First-principles data

With DFT (r2SCAN), we obtain for Sn substituting for Al in PtNi3Al4 [I4/mmm] (1 in 16) a lattice constant a of 4.142 Å, a lattice constant c of 11.84 Å, a mean distance from the doped site to its 14 nearest neighbours of 2.771 Å and a change in volume per atom of 1.934 %.
With RS-DDH, we obtain for the point defect Zn_i^{0} in ordered ZnSe0.25Te0.75 [P-43m, no. 215] (32-atom supercell) a calculated widest gap near the Fermi level of 1.247 eV and a calculated gap between filled and empty levels of 0.288 eV.
With hybrid DFT (HSE06), we obtain for the (110) surface of Zr2NbCN2 [I4/mmm] (9.0 Å film) a work function of 2.40 eV.
With DFT (r2SCAN), we obtain for the point defect Al_Si in a sheet of silicon monotelluride (1 of 18 replaced) (remark: doubtful) a work function of 4.57 eV.
Calculations on N substituting for O (next to 1 Hf and 2 Zr) in HfZr2TiO8 [C2/m] (1 in 24) with DFT (r2SCAN) yield a lattice constant a of 9.573 Å, a lattice constant b of 6.365 Å, a lattice constant c of 4.817 Å, a mean distance from the doped site to its 3 nearest neighbours of 2.123 Å and a change in volume per atom of 0.595 %.
With DFT (PBEsol), we obtain for the point defect Al_Ga in Zr2PdGa [P4/mmm, no. 123] (doped with 12.5% aluminum) a density of states within about 0.4 eV of the Fermi level of 0.739 states/eV per atom.
With B3LYP, we obtain for LaSc3H4I8 [Imm2, no. 44] (remark: doubtful: it includes the strain energy of another functional's geometry) an energy of mixing from LaHI2 and ScHI2 in the P63/mmc structure of 27.34 meV/atom.
With hybrid DFT (HSE06), we obtain for the (001) facet of clinopyroxene NaScGe2O6 (5.3 Å thin film) a surface energy of 1.18 J/m2.